PBEsol predicts that Cd2Mg4S5Se (space group P3m1) (+3% shear strain between [11-20] and [0001]) has a hole effective mass (harmonic mean over directions) of 0.438 m_e, a strain-induced change in total energy of 1.008 meV per atom and a stress in shear of 0.453 GPa.
PBEsol predicts that YScGa2N4 (space group R3m) (on the lattice of YScIn2N4) (remark: doubtful: a control may not isolate what it is meant to, or may not be quite as described) has a hole effective mass (harmonic mean over directions) of 0.624 m_e.
r2SCAN predicts that AuAsO2 (space group C2/m) has a hole effective mass (harmonic mean over directions) of 0.545 m_e.
AK13 predicts that paraelectric barium monoaluminate (remark: doubtful) has a hole effective mass (harmonic mean over directions) of 3.631 m_e.
r2SCAN gives Zn3SSeTe (space group Imm2) (-3% uniaxial strain along [010]) (remark: doubtful) a hole effective mass (harmonic mean over directions) of 0.290 m_e.
TASK gives dry ice (carbon dioxide) (remark: doubtful) a hole effective mass (harmonic mean over directions) of 6.121 m_e.
TASK gives Ga₂STe₂ (space group Imm2) (+1.5% biaxial (100) strain at constant perpendicular cell length) a hole effective mass (harmonic mean over directions) of 0.553 m_e.
PBEsol predicts that Li₂NaCs₂Br₅ (space group P1) has a hole effective mass (harmonic mean over directions) of 1.774 m_e.
r2SCAN gives TaCuLi₂Se₂S₂ (space group Fmm2) (remark: doubtful) a hole effective mass (harmonic mean over directions) of 1.523 m_e.
rMGGAC predicts that Na₂CsP (space group R-3m) (same cell size and shape as CsNa₂As) has a hole effective mass (harmonic mean over directions) of 0.563 m_e.
r2SCAN+D3(BJ) predicts that PdO₂F₂ (space group P-1) (remark: doubtful) has a hole effective mass (harmonic mean over directions) of 3.608 m_e.
PBEsol predicts that Cd₅SSeTe₃ (space group R3m) (+3% isotropic strain within the (0001) plane) (remark: doubtful: the gap is so narrow that the bands may be inverted) has a hole effective mass (harmonic mean over directions) of 0.146 m_e.